* α-quartz SiO2 (space group No. 154), C_O-Mg_Si associate, charge 0, spin 1, about C1 symmetry, nucleus: O with 2 Si at 1.61 to 1.62 Å, 2.84 Å from the atom with the most spin: HSE (remark: the ground state is unsure) p contribution to the site's PAW-sphere spin magnetisation 0.029 electrons
* monoclinic HfO2, N_O-Si_Hf associate, charge 0, spin 1/2, on the O site with 4 Hf at a mean 2.20 Å, about C1 symmetry, nucleus: O with 1 Si at 1.65 Å and 2 Hf at 2.07 to 2.16 Å, 2.65 Å from the atom with the most spin: HSE (remark: this charge is never the stable one) p contribution to the site's PAW-sphere spin magnetisation 0.014 electrons
* corundum (Al2O3), Cu_Al, charge 0, spin 1, about C3 symmetry, nucleus: O with 3 Al at 1.86 to 1.97 Å and 1 Cu at 2.00 Å, 2.0 Å from the atom with the most spin, mean of 3 alike: HSE p contribution to the site's PAW-sphere spin magnetisation 0.127 electrons